Simulation summary

Mo2Al2B7C (Fmm2), far pair by r²SCAN+SOC -> density of states within about 0.4 eV of the Fermi level 0.251 states/eV per atom
lanthanum nickel sulfide (La$_{2}$NiS) (#63) by HISS -> density of states within about 0.2 eV of the Fermi level 0.517 states/eV per atom
SrIr$_{2}$In$_{2}$ intermetallic (#129), (100) face, film 4.5 angstroms in thickness by DFT (PBEsol) -> density of states within about 0.2 eV of the Fermi level 0.582 states/eV per atom
potassium thallium bromide (KTl$_{2}$Br$_{3}$) (#12) by HSE06 hybrid DFT -> theoretical widest gap near the Fermi level 3.725 eV, theoretical gap between filled and empty levels 3.725 eV
ordered Sn$_{0.5}$Ge$_{0.5}$Se$_{0.25}$Te$_{0.75}$ (#8) by AM05 (remark: doubtful: it includes the strain energy of another functional's geometry) -> formation energy -0.20 eV per atom
Ir$_{4}$Pt$_{5}$ intermetallic (#139), $\mathrm{V_{Pt}}^{0}$ defect (next to 6 Ir and 6 Pt), 27-atom simulation cell, Ir-rich chemical potentials by r²SCAN+D3(BJ) -> formation energy 1.15 eV
CuAuO2 (P63/mmc), (10-10) surface, 12.9 Å film by r²SCAN+D4 -> work function 5.89 eV
manganese bismuth oxide (MnBiO$_{4}$) (#141), (110) face, film 7.7 angstroms in thickness by HSE06 hybrid DFT -> magnetic moment 0.33 μB per atom
Pb4SnS4Te (R3m), (11-20) surface, 8.5 Å film by r2SCAN meta-GGA (remark: doubtful: the cells may differ in a second way, such as a distortion that only some of them made, so their differences needn't come from the stated change) -> electron affinity 3.19 eV
nickel gallium oxide (Ni$_{2}$GaO$_{4}$) (#141), $\mathrm{Fe_{Ga}}$ defect, 1 in every 4 substituted by r2SCAN meta-GGA -> density of states within about 0.4 eV of the Fermi level 0.430 states/eV per atom, spin polarisation near the Fermi level 96.15 %, net spin moment of the cell 17 μB, largest spin moment on one atom 3.761 μB
K4CdP2 (R-3m) by N12-SX -> volume 35.4 Å³ per atom
titanium vanadium oxide (Ti$_{4}$VO$_{8}$) (#12) by BLYP -> density of states within about 0.4 eV of the Fermi level 0.461 states/eV per atom, spin polarisation near the Fermi level 24.87 %, largest spin moment on one atom 1.460 μB
HBiSe2O6 (Cmc21), sheet, 1 layer by HLE16 (remark: doubtful) -> ionization energy 8.29 eV
Mg$_{2}$InBi intermetallic (#123), $\mathrm{Sb_{Bi}}$ defect, 1 in every 8 substituted by r2SCAN meta-GGA -> substitution energy -0.19 eV
Ba2RhNi2 (R-3m) by DFT (PBEsol) -> density of states within about 0.2 eV of the Fermi level 0.807 states/eV per atom, elastic constant C11 114.2 GPa, elastic constant C12 42.66 GPa, elastic constant C13 1.87 GPa, elastic constant C33 30.27 GPa, elastic constant C44 -1.33 GPa
HfNb2Mo8 (C2/m), (100) surface, 7.8 Å film by r²SCAN+rVV10+SOC -> work function 4.01 eV